First-principles data

## a-Zn0.4In0.36Al0.24O1.3
r2SCAN results
remark: a learned potential made the glass
zero-frequency dielectric constant: 13.0

## a-Hf0.35Ta0.35Al0.3O2.025
r2SCAN+rVV10 results
remark: a learned potential made the glass
density (d): 7.420 g/cm^3
Young modulus: 135 GPa
mean cation coordination number: 5.70
bond length (mean): 1.995 Å
formation energy E_f: -3.31 eV/atom

## a-Al0.7Si0.3O1.65
r2SCAN with HSE06's shift results
remark: a learned potential made the glass
calculated optical band gap Eg from the Tauc plot: 5.92 eV
real part of the refractive index at 633 nm: 1.633

## amorphous Ge25Si25Te50
r2SCAN results
remark: a learned potential made the glass
zero-frequency dielectric constant: 17.4